Computed values

C6ON4 (space group P21/c) was studied in r2SCAN+rVV10, where its electron mass (at 4° from [10−1]) equals 2.1 m_e, its electron mass (at 19° from [101]) equals 4.8 m_e and its electron mass (along b) equals 7.8 m_e.
Within r2SCAN+rVV10, monoclinic Tl3NdTm2Se6 (space group C2/m) is found to have an electron mass (at 2° from a) of 0.49 m_e, an electron mass (along b) of 0.67 m_e and an electron mass (at 2° from the normal to the ab plane) of 2.3 m_e.
Within DFT-r2SCAN, hexagonal Ca7H12At2 (space group P-6) is found to have an electron mass (in the ab plane) of 2.8 m_e and an electron mass (along c) of 1.9 m_e.
triclinic NaC10NF14 (space group P-1) was studied in r2SCAN+rVV10, where its electron mass (at 8° from a) equals 0.79 m_e, its electron mass (at 20° from c) equals 1.4 m_e and its electron mass (at 6° from the normal to the ac plane) equals 1.8 m_e.